DFT results

Task: estimate the optB88-vdW//rev-vdW-DF2 result for the reaction Co(acac)3(g) + 4 SiH3Cl(g) → CoSi2(s) + 3 CH3CCH(g) + 2 SiCl2(g) + 6 CO(g) + 21/2 H2(g) (acac: acetylacetonate) (remark: this method missed its lab check, putting depositions too far uphill).
Answer: electronic reaction energy 15.96 eV, reaction free energy with each gas at 1 bar (200 °C) 2.69 eV, reaction free energy with each gas at 1 bar (300 °C) 0.33 eV and reaction free energy with each gas at 1 bar (400 °C) -2.03 eV